- hydroxylated α-Al2O3(0001), with 15.3 bridging OH per nm², band of the bend of OH bonded to two Al and Hf (mixed with the bend of OH bonded to two Al; the 2nd highest in wavenumber of 3 such; 2 modes per cell) at the reacting site after the step O-H* + Hf(OMe)4 → O-Hf(OMe)3* + MeOH, 1.4 nm² cell: r²SCAN+rVV10 (remark: the product may have lower forms) portion of the band attributable to the stated motion 52 %
- a-SiO2 surface at a coverage of 4.1 OH/nm², band of the antisymmetric Hf-Cl stretch of Cl bonded to Hf (mixed with the torsion of OH bonded to Si; one mode per cell) at the reacting site after the step O-H* + HfCl4 → O-HfCl3* + HCl, A_cell = 1.5 nm²: r²SCAN+rVV10 (remark: one small patch, and a learned potential made the glass; the product may have lower forms; less sure, as it couples to atoms that were held) portion of the band attributable to the stated motion 50 %
- H/diamond(111) (one H on each outermost C), band of the bend of CH bonded to three C (mixed with the umbrella of CH3 bonded to Si; 7 modes per cell) at the reacting site after the step C-H* + SiMe3(NMe2) → C-SiMe3* + HNMe2, A_cell = 0.9 nm²: r²SCAN+rVV10 (remark: the product may have lower forms) portion of the band attributable to the stated motion 71 %
- Si(100)-(2×1)-H phase with all dimers doubly occupied as H–Si–Si–H, band of the antisymmetric deformation of CH3 bonded to C (mixed with the scissor of CH2 bonded to C and N; antisymmetric deformation of CH3 bonded to N; 7 modes per cell) at the reacting site after the step Si-H* + Hf(NEtMe)4 → Si-Hf(NEtMe)3* + HNEtMe, A_cell = 1.2 nm²: r²SCAN+rVV10 (remark: the product may have lower forms) portion of the band attributable to the stated motion 61 %
- bare Cu(111) surface, band of the bend of CH bonded to two C (the 3rd highest in wavenumber of 8 such; 2 modes per cell) at the reacting site after the step aniline → NHPh* + H* (aniline dissociates at a bond to H), A_cell = 0.9 nm²: r²SCAN+rVV10 (remark: the product may have lower forms) portion of the band attributable to the stated motion 71 %
- HfO2(-111) (monoclinic, hydroxylated, terminal OH 2.3/nm², bridging OH 2.3/nm², H2O 2.3/nm²), band of the bend of OH bonded to two Hf (mixed with the wag of OH2 bonded to Hf; bend of OH bonded to Hf; the lower in wavenumber of 2 such; 5 modes per cell), A_cell = 1.3 nm²: r²SCAN+rVV10 portion of the band attributable to the stated motion 47 %
- hydroxylated MgO(111), with 13.1 bridging OH per nm², band of the rock of CH3 bonded to Si (the 2nd highest in wavenumber of 3 such; 2 modes per cell) at the reacting site after the step O-H* + SiMe3(NMe2) → O-SiMe3* + HNMe2, A_cell = 0.9 nm²: r²SCAN+rVV10 (remark: the product may have lower forms) portion of the band attributable to the stated motion 74 %
- bare Ru(0001) surface, band of the skeletal bend at N bonded to two C, Hf and Ru (the lower in wavenumber of 2 such; one mode per cell) at the reacting site after the step Hf(NMe2)4 → Hf(NMe2)3* + NMe2*, A_cell = 1.0 nm²: r²SCAN+rVV10 (remark: the product may have lower forms) portion of the band attributable to the stated motion 37 %
- β-phase Si3N4 (0001) surface with areal densities of 6.0 NH2/nm² and 6.0 NH/nm², band of the rock of CH2 bonded to C and N (mixed with the rock of CH3 bonded to C; the higher in wavenumber of 2 such; one mode per cell) at the reacting site after the step N-H* + Hf(NEtMe)4 → N-Hf(NEtMe)3* + HNEtMe, A_cell = 1.5 nm²: r²SCAN+rVV10 (remark: the product may have lower forms) portion of the band attributable to the stated motion 19 %
- Ge(100)-(2×1)-H phase with all dimers doubly occupied as H–Ge–Ge–H, band of the rock of CH3 bonded to C (mixed with the skeletal bend at N bonded to two C and Hf; skeletal bend at Hf bonded to Ge and three N; the 4th highest in wavenumber of 4 such; 2 modes per cell) at the reacting site after the step Ge-H* + Hf(NEtMe)4 → Ge-Hf(NEtMe)3* + HNEtMe, A_cell = 1.3 nm²: r²SCAN+rVV10 (remark: the product may have lower forms) portion of the band attributable to the stated motion 39 %
- AlN(10-10), with one NH2 on each top Al and one H on each top N, band of the bend of NH bonded to three Al (the 4th highest in wavenumber of 4 such; one mode per cell) at the reacting site after the step N-H* + SiMe3(NMe2) → N-SiMe3* + HNMe2, 0.9 nm² cell: r²SCAN+rVV10 (remark: the product may have lower forms) portion of the band attributable to the stated motion 74 %